At the PBEsol level, rock-salt CrN in Fm-3m (remark: not the ground state; doubtful) shows a density of states within about 0.2 eV of the Fermi energy of 1.119 states/eV per atom and a spin polarization P close to the Fermi level of 51.71 %.